Computed values

compound, symmetry, case, theory, remark, result
Ba3CaRu2O9, P63/mmc, interstitial Be, r2SCAN meta-GGA, -, binding energy of a single interstitial Be atom 1.66 eV; relaxation volume Ω_rel of an interstitial beryllium atom 13.0 Å³; change in total magnetic moment of the cell on adding one Be atom 0.00 Bohr magnetons
hexagonal titanium digermanide (11-20) surface, "P6_222, No. 180", -, r2SCAN meta-GGA, -, WF 3.97 eV
orthorhombic La-Rh-Bi compound La3RhBi, "Pnma, No. 62", -, r²SCAN+rVV10, -, ΔHf -0.90 eV per atom
orthorhombic BaPb3Te4 (barium lead telluride), "Cmmm, No. 65", -, HSE06 hybrid DFT, -, calculated bandgap energy 1.49 eV
orthorhombic calcium titanium oxide (0 1 0) surface, "Pnma, No. 62", against: Si, "HSE06, as a correction to r²SCAN+rVV10", from the mean of two faces 2.5 eV apart, ionization potential from the HSE06 hybrid functional 6.37 eV; EA (HSE06) 2.43 eV
triclinic NbBrCl4 (1 0 -3) surface, "P-1, No. 2", -, r²SCAN+rVV10, -, γ_surf 0.14 J/m^2
tetragonal rubidium tetrafluoroferrate(III), "P4/mmm, No. 123", (0 0 1) slab, the study of adsorption in HSE06+D4 (starting from r²SCAN's structures), -, ΔE_ads(CO) at the HSE06-D4 level -0.20 eV
orthorhombic ZrIrAs (zirconium iridium arsenide), "Pnma, No. 62", (2 1 0) slab, r2SCAN meta-GGA, -, γ_surf 1.20 J/m^2
trigonal Cu-Al compound Cu2Al3 (10-10) surface, "P-3m1, No. 164", -, r2SCAN meta-GGA, -, γ_surf 1.20 J/m^2
orthorhombic strontium lanthanum gallate, "P2_12_12_1, No. 19", -, HSE06 hybrid DFT, -, ΔHf -2.82 eV per atom
CaGa2S4, Cccm, -, r²SCAN+rVV10, -, B0 47 GPa
trigonal SrCuZnAs2 (strontium copper zinc arsenide), "P3m1, No. 156", spin polarization neglected, r²SCAN+rVV10, -, shear modulus G 27.8 GPa; elastic modulus (E) 73.4 GPa
Fe2GaO2(BO3), Pbam, -, r²SCAN+U, -, density 5.10 g/cm³; energy above the convex hull of competing phases -11 meV/atom
tetragonal LiCu7In8Te16 (lithium copper indium telluride), "I-4, No. 82", -, HSEsol, -, ΔHf -0.44 eV per atom
orthorhombic PrPt2Si (praseodymium platinum silicide), "Pnma, No. 62", (1 0 1) slab, r2SCAN meta-GGA, -, γ_surf 1.16 J/m^2
Hf2Zr2C3, C2/m, -, r2SCAN meta-GGA, -, atomic volume 14.6 Å3/atom
Ag2GaAlO4, P-3m1, "neutral O vacancy, O-rich", r2SCAN meta-GGA, -, defect formation energy 4.17 eV
tetragonal MgBeSn2P4 (magnesium beryllium tin phosphide), "I-4, No. 82", Ga at the Sn position (Ga_{Sn}), "the study of a defect (r²SCAN, against HSE06's band edges, with one trapped carrier's self-interaction removed)", -, "E_form (mid-gap Fermi level, growth conditions favoring the defect) 0.48 eV"
Al4C2SeS, I-4, -, "the study of doping limits (r²SCAN, against HSE06's band edges)", -, n-type doping limit below the conduction band minimum -0.85 eV; p-type doping limit above the VBM 1.14 eV; larger of the n-type and p-type doping limits 1.14 eV
triclinic Ca3PtV12O32 (calcium platinum vanadium oxide), "P1, No. 1", -, HSE06 hybrid DFT, -, calculated bandgap energy 1.54 eV
rhombohedral PbNb2O6, R3m, -, G₀W₀@r²SCAN (with r²SCAN's spin-orbit coupling added), -, "calculated direct bandgap Eg,dir (G0W0 with SOC) 4.24 eV; calculated Eg,dir − Eg (G0W0+SOC) 0.03 eV"
rhombohedral Y6MoO12 (yttrium molybdenum oxide), "R-3, No. 148", Ca at the Y position (Ca_{Y}), "the study of a defect (r²SCAN, against HSE06's band edges, with one trapped carrier's self-interaction removed)", -, "E_form (mid-gap Fermi level, growth conditions favoring the defect) 1.22 eV; E_form (lowest-energy defect site, midgap EF, growth conditions favouring the defect) 1.22 eV"
tetragonal MgCdSe2 (magnesium cadmium selenide), "P-4m2, No. 115", -, HISS, -, calculated Eg (HISS) 2.90 eV; calculated Eg^dir − Eg (HISS) 0.00 eV
Gd2HgS4, I-42d, (100) surface, r2SCAN meta-GGA, perhaps lowered by a distortion, γ_surf 0.62 J/m^2